First-principles data

compound & symmetry & method & square root of the per-axis mean-square displacement (MSD) of Sr at 298 K [angstrom] & square root of the per-axis mean-square displacement (MSD) of Mn at 298 K [angstrom] & square root of the per-axis mean-square displacement (MSD) of O at 298 K [angstrom] & square root of the per-axis mean-square displacement (MSD) of I at 298 K [angstrom] \\
\hline
SrMnO$_2$I & Cmcm, No. 63 & r²SCAN+U & 0.098 & 0.096 & 0.100 & 0.122 \\